crystal, symmetry, case, functional, result
Mg8Ti3TaCO7N4, "P3m1, trigonal", -, DFT (r2SCAN), width of the clear window above the lowest plasmon 0.00 eV; width of the hyperbolic range of photon energy 0.36 eV; chroma C* 9; lightness L* 37; redness a* 4; yellowness b* -8
Cs2GeICl3, Pnma, -, "an optimally tuned hybrid (PBE-based, with a spin-orbit correction)", "calculated excess of the least direct gap over the band gap, by the optimally tuned hybrid 0.00 eV"
NaSb5Te8, "P2/m, monoclinic", "temperature: 600, bands: hse06, carriers: holes, doping: 19", perturbation theory (r²SCAN), "electronic permittivity, as AMSET was given it 30.6"
BiSn4PTe4, "I4/m, tetragonal", -, hybrid DFT (HSE06), calculated band gap 0.00 eV